First-principles data

formula & system & theory & remark & result \\
\hline
hydroxylated (101) face of α-cristobalite SiO$_2$ with 4.9 OH nm⁻² present as single silanols & band of the Si-O stretch of OH bonded to Si (mixed with the bend of OH bonded to Si; motion of the slab's own bonds; 5 modes per cell) at the reacting site before the step O-H* + HfCp(NMe2)3 → O-Hf(NMe2)3* + CpH, lateral cell size 1.6 nm² & rev-vdW-DF2 & not checked against measurements & surface-normal component of the infrared intensity per cell 320 km/mol \\
amorphous InGaZnO4 with 6.9 OH per nm² & band of the bend of OH bonded to Ga and In (the higher in wavenumber of 2 such; one mode per cell) at the reacting site before the step O-H* + O-MoO2Cl* → (O)2MoO2* + HCl (earlier: MoO2Cl2 binds at O-H and loses Cl as HCl), 1.2 nm² cell & r2SCAN+rVV10 & not checked against measurements; one small patch, and a learned potential made the glass & surface-normal component of the infrared intensity per cell 0.4 km/mol \\
bare Si(100), with buckled dimers (p(2×2)) & band of the C-C stretch of CH3 bonded to C (mixed with the rock of CH3 bonded to C; the highest in wavenumber of 3 such; 3 modes per cell) at the reacting site after the step Hf(NEtMe)4 → Hf(NEtMe)3* + NEtMe*, 1.2 nm² cell & DFT-PBEsol & not checked against measurements; the product may have lower forms; rough, from few k-points & I$_{IR}$ per cell (in-plane, x + y) 14 km/mol \\
hydroxyl-terminated α-Al$_2$O$_3$(0001) (15.3 μ-OH/nm²) & band of the symmetric C-H stretch of CH3 bonded to Si (3 modes per cell) at the reacting site before the step O-SiMe3* + TiCl4 → O-TiCl3* + SiMe3Cl (earlier: SiMe3(NMe2) binds at O-H and loses NMe2 as HNMe2), lateral cell size 1.4 nm² & r2SCAN+rVV10 & not checked against measurements & surface-normal component of the infrared intensity per cell 2.7 km/mol \\
clean monoclinic HfO$_2$($\bar{1}$11) surface & band of the symmetric N-C stretch of CH3 bonded to N (the lower in wavenumber of 2 such; one mode per cell) at the reacting site after the step SiMe2(NMe2)2 → SiMe2(NMe2)* + NMe2*, lateral cell size 1.3 nm² & r2SCAN+rVV10 & not checked against measurements; the product may have lower forms & surface-normal component of the infrared intensity per cell 56 km/mol \\
clean (110) surface of molybdenum & band of the C-H stretch of CH bonded to two C and two Mo (mixed with the antisymmetric C-H stretch of CH3 bonded to C; one mode per cell) at the reacting site after the step Pt(MeCp)Me3 → Pt(MeCp)Me2* + Me*, lateral cell size 1.1 nm² & r2SCAN+rVV10 & not checked against measurements; other bonds also changed, which the equation doesn't show; the product may have lower forms & surface-normal component of the infrared intensity per cell 0.0 km/mol \\
hydroxylated MgO(111), with 13.1 bridging OH per nm² & band of the rock of CH3 bonded to N (the 2nd highest in wavenumber of 3 such; 3 modes per cell) at the reacting site after the step O-H* + Hf(NMe2)4 → O-Hf(NMe2)3* + HNMe2, 0.9 nm² cell & DFT-PBEsol & not checked against measurements; the product may have lower forms & surface-normal component of the infrared intensity per cell 5.9 km/mol \\
clean (0001) surface of ruthenium & band of the symmetric C-H stretch of CH3 bonded to three Ru (one mode per cell) at the reacting site after the step InMe3 → InMe2* + Me*, lateral cell size 1.0 nm² & r2SCAN+rVV10 & not checked against measurements; the product may have lower forms & surface-normal component of the infrared intensity per cell 0.0 km/mol \\